Calculated properties

Formula & Symmetry & Functional & Result \\
\hline
Cr$_2$(PO$_4$)I & P2$_1$/c & r²SCAN+U & rms displacement along one axis at 0 K (Cr) 0.045 Å; rms displacement along one axis at 0 K (P) 0.039 Å; rms displacement along one axis at 0 K (O) 0.057 Å; rms displacement along one axis at 0 K (I) 0.043 Å \\
Sc$_3$InS$_6$ & R3 & DFT-r2SCAN & rms displacement along one axis at 0 K (Sc) 0.048 Å; rms displacement along one axis at 0 K (In) 0.041 Å; rms displacement along one axis at 0 K (S) 0.052 Å \\